Computed values

gaseous SrMe, name: methylstrontium | ωB97X-D3(BJ) | Sr partial atomic charge (Hirshfeld) 0.47 e | Hirshfeld charge of the methyl ligand -0.47 e | Hirshfeld spin population on the Sr atom 0.94 | Hirshfeld spin population on the methyl ligand 0.06
the reaction W(CH3)6(g) + 2 SiH3N(CH3)2(g) → WSi2(s) + 2 CH3NCH2(g) + 4 H2(g) + 6 CH3(g) | r²SCAN+rVV10//rev-vdW-DF2 (remark: this method missed its lab check, putting depositions too far uphill) | electronic reaction energy ΔE$_r$ 8.49 eV | Δ$_r$G at 200 °C, p$_i$ = 1 bar for every gas 1.49 eV | Δ$_r$G at 300 °C, p$_i$ = 1 bar for every gas 0.25 eV | Δ$_r$G at 400 °C, p$_i$ = 1 bar for every gas -0.99 eV
4H-SiC, pair made of an interstitial oxygen atom and interstitial carbon, 4H polytype, charge +1, spin 1/2, about Cs symmetry, nucleus: Si with 4 C at 1.85 to 1.89 Å, 2.46 Å from the atom with the most spin, mean of 2 alike | HSE06 | N↑ − N↓ in the atom's Voronoi cell 0.032 electrons | s-orbital spin population in the atom's PAW sphere 0.004 electrons | spin-up minus spin-down p occupation in the atom's PAW sphere 0.009 electrons | d contribution to the site's PAW-sphere spin magnetisation 0.008 electrons
B–As pair (neutral atoms, isolated), energies in the center-of-mass system, collision at zero impact parameter, lowest state found | scalar-relativistic PBE0 (remark: not checked against measurements) | distance of closest approach at 1 eV 1.404 Å | distance of closest approach at 3 eV 1.336 Å | distance of closest approach at 10 eV 1.194 Å | distance of closest approach at 30 eV 0.996 Å | distance of closest approach at 100 eV 0.736 Å | distance of closest approach at 300 eV 0.532 Å
amorphous indium zinc oxide with an atomic In:Zn ratio of 1:1, O atom (bonded to 4 In; 2.93 Å from the defect) at interstitial H (charge -1; as a hydroxyl; nearest metals In at 2.6 Å, In at 2.7 Å, In at 2.7 Å, Zn at 2.9 Å and Zn at 3.1 Å) | LAK on r²SCAN geometries (remark: such values missed their lab check; a learned potential made the glass; metals trap two of the electrons, and in HSE06 such forms are almost never as stable as charge +1; includes a lasting rearrangement of the glass) | oxygen-17 quadrupolar coupling C_Q -0.64 MHz
adsorbate-free Mo(110) surface, ordered monolayer of the carboxylic acid C13H10O2 (R-COOH → RCOO* + ½ H2, R = biphenyl-4-yl), areal density 4.77 nm⁻², 2-molecule supercell | optB88-vdW on rev-vdW-DF2 geometries (remark: not checked against measurements) | energy of reaction per attached molecule starting from the unfunctionalised substrate and the gas (negative if downhill) -3.17 eV
hydroxylated α-Al2O3(0001), with 15.3 bridging OH per nm², O atom (in C8H10O2Ru; bonded to C; one of 2 alike) of the adsorbed product of the step Ru(dmbd)(CO)3 → Ru(dmbd)(CO)2* + CO (dmbd = 2,3-dimethylbutadiene), coverage 0.73 per nm² | PBEsol ΔSCF on r²SCAN+rVV10 geometries (remark: its lab check passed, but had no case like this; the product may have lower forms) | O 1s BE (vs. E$_{vac}$ of the adsorbate-free surface, one-point calibration to experiment) 537.68 eV | O 1s BE shift from the substrate signal 3.34 eV
gaseous TeH, name: tellurium monohydride | binary-encounter-Bethe (BEB) theory on Hartree-Fock orbitals with an ωB97M-V threshold (remark: not checked against measurements) | ⟨σ$_{ion}$ v⟩ for Maxwellian electrons at kT_e = 2 eV 4.4e-16 m³/s | ⟨σ$_{ion}$ v⟩ for Maxwellian electrons at kT_e = 3 eV 2.8e-15 m³/s | ⟨σ$_{ion}$ v⟩ for Maxwellian electrons at kT_e = 5 eV 1.4e-14 m³/s | ⟨σ$_{ion}$ v⟩ for Maxwellian electrons at kT_e = 10 eV 5.7e-14 m³/s